Simulation summary

## the reaction Ru(Me-amd)(CO)* → Ru(Me-amd)* + CO* on Ru(10-11), Me-amd: N,N'-dimethylacetamidinate
rev-vdW-DF2 results
remark: this method missed its lab check; close to its periodic image, so may depend on the cell's size
activation energy from the adsorbed reactant: 0.50 eV

## CHCCH* dissociation into CHC* and CH* on Mo(321)
RPBE//rev-vdW-DF2 results
activation energy from the adsorbed reactant: 0.81 eV